compound & symmetry & case & method & remark & ΔE_f [eV atom⁻¹] \\
\hline
orthorhombic IrCo4Al5 & Cmmm & - & DFT (r2SCAN) & - & -0.6 \\
La6Sb2AsBr6 & P-31m & - & rev-vdW-DF2 & - & -1.8 \\
Ga6Al2PNAs6 & Amm2 & - & hybrid DFT (HSE06) & doubtful: it includes the strain energy of another functional's geometry & -0.5 \\
SrNi5P2 & Immm & - & optPBE-vdW & doubtful: it includes the strain energy of another functional's geometry & -0.5 \\
monoclinic Nb8NiPt3 & C2/m & - & hybrid DFT (HSE06) & - & -0.4 \\
trigonal Ta2Nb2Cr3 & P3m1 & - & SCAN & doubtful: it includes the strain energy of another functional's geometry & 0.0 \\
triclinic Cs4IrS2O2 & P-1 & - & DFT-PBEsol & - & -1.0 \\
monoclinic Y6AsS5 & C2/m & - & mBEEF & doubtful: it includes the strain energy of another functional's geometry & -2.1 \\
Sc4Hf4BiAs3 & I4mm & - & DFT-PBEsol & - & -0.8 \\
monoclinic In6PSb5 & C2 & - & SevenNet-0+D3(BJ) (machine-learned potential) & - & 0.0 \\
trigonal TiNb3C2As2 & P3m1 & - & DFT (r2SCAN) & - & -0.9 \\
HfTiSnS6 & R3 & sheet, 1 layer & HSE06+D3(BJ) & doubtful: it includes the strain energy of another functional's geometry & -1.1 \\
trigonal Ni2AuInSb & P3m1 & - & rVV10 & doubtful: it includes the strain energy of another functional's geometry & -0.1 \\
monoclinic Li3Nb2VCo3Al3 & Cc & - & DFT-PBEsol & - & -0.2 \\
tetragonal FePt2Ga & I4/mmm & - & MACE-MPA-0 (machine-learned potential) & - & -0.4 \\
monoclinic FePt5 & C2/m & - & SCAN+rVV10 & doubtful: it includes the strain energy of another functional's geometry & -0.2 \\
monoclinic SnGeSTe & Pm & 2D sheet, 1 monolayer & r2SCAN+rVV10 & - & -0.2 \\
tetragonal Ba2MgGe2O7 & P-421m & - & DFT-PBEsol & - & -2.4 \\
orthorhombic Cd2Zn3S4Se & Imm2 & - & DFT (LDA) & doubtful: it includes the strain energy of another functional's geometry & -0.7 \\
trigonal NbMoCo4 & P-3m1 & - & DFT-PBEsol & - & -0.1 \\
monoclinic AsP & P21/m & - & HSE06+D3(BJ) & doubtful: it includes the strain energy of another functional's geometry & 0.1 \\
Y2ScRh3 & Cmmm & - & PET-OMat-S (machine-learned potential) & - & -0.9 \\
hexagonal Ca2Mg3Ag & P63/mmc & - & DFT (LDA) & doubtful: it includes the strain energy of another functional's geometry & -0.2 \\
hexagonal Mg3Y3Au2Ag & P-62m & - & DFT-PBEsol & - & -0.6 \\
Ru3Ga2Al & Cmmm & - & TM & doubtful: it includes the strain energy of another functional's geometry & -0.5 \\
Sb4SeTe5 & Imm2 & - & SevenNet-0 (machine-learned potential) & - & -0.1 \\
tetragonal Ti2FeCoSb2 & I-42d & - & PET-OMat-S (machine-learned potential) & - & -0.5 \\
hexagonal Sc4SnBiN2 & P-6m2 & - & PET-OMat-S (machine-learned potential) & - & -1.2 \\
monoclinic Zn3Sn2SiO9 & C2 & - & DFT-PBEsol & - & -1.7 \\
tetragonal Fe2Al & I41/amd & - & GAM & doubtful: it includes the strain energy of another functional's geometry & -0.1 \\
monoclinic SrTlO2Br & P21/m & - & hybrid DFT (HSE06) & - & -1.6 \\
tetragonal CaHfIr & P4/nmm & - & vdW-DF-C09 & doubtful: it includes the strain energy of another functional's geometry & -0.6 \\